Calculated properties

amorphous HfO2 (6.7 OH per nm²) after substitution of F for OH at 3.3 per nm², recoil ejection of HfF2 from the surface, HfF2 with its shared ligands kicked outward normal to the surface, its Hf bonded to 4 surface O atoms and its F atoms making 1 bonds to surface Hf, Hf 1.91 Å under the uppermost atom, 1.19 nm², 0 K | r2SCAN molecular dynamics (remark: not checked against measurements; may be off, as the trajectory didn't conserve energy well; a learned potential made the glass) | estimated residual outward kinetic energy of HfF2(OH)2 after escape, for a recoil energy of 13.9 eV: 0.31 eV